| crystal | system | theory | remark | result |
|---|---|---|---|---|
| amorphous In-Ga-Zn oxide (In:Ga:Zn = 1:2:1) | Ga atom (with a share of the trapped electrons; neighbours O at 1.88, 1.88 and 1.89 Å; nearest metal In at 2.67 Å; 1.57 Å from the defect) at an O vacancy (charge 0; the missing O was bonded to 1 In, 2 Ga and 1 Zn; nearest metals Ga at 1.6 Å, In at 1.6 Å, Zn at 1.9 Å, Ga at 3.2 Å and Ga at 3.2 Å) | r2SCAN | such values missed their lab check; a learned potential made the glass; includes a lasting rearrangement of the glass | quadrupole coupling C_Q of ⁷¹Ga 7.0 MHz; field-gradient asymmetry η 0.39 |
| amorphous In-Ga-Zn-O (In:Ga:Zn = 2:1:1) | Ga atom (bonded to 4 O; 2.74 Å from the defect) at an O vacancy holding one H (charge +1; as H on metal; the missing O was bonded to 1 In and 2 Ga; nearest metals In at 1.9 Å, Ga at 2.4 Å, Ga at 2.7 Å, Zn at 3.2 Å and Zn at 3.3 Å) | LAK on r²SCAN geometries | such values missed their lab check; a learned potential made the glass; the sign means little, as η is near 1 | quadrupole coupling C_Q of ⁷¹Ga 18.9 MHz |
| amorphous In-Ga-Zn-O (In:Ga:Zn = 10:1:1) | Ga atom (bonded to 4 O and 1 H; to 5 O without the defect; 1.75 Å from the defect) at an O vacancy holding two H (charge 0; as two H on metals; the missing O was bonded to 2 In, 1 Ga and 1 Zn; nearest metals Ga at 2.2 Å, Zn at 2.2 Å, In at 2.2 Å, In at 2.3 Å and In at 3.6 Å) | LAK on r²SCAN geometries | such values missed their lab check; a learned potential made the glass | quadrupole coupling C_Q of ⁷¹Ga 14.2 MHz |
| amorphous indium-gallium oxide (1:1 In:Ga) | Ga atom (bonded to 5 O at 1.88 to 2.09 Å) (the lower in coupling of 2 such), quenched structure 1, no defects | r2SCAN | such values missed their lab check; a learned potential made the glass | quadrupole coupling C_Q of ⁷¹Ga -19.2 MHz; field-gradient asymmetry η 0.23 |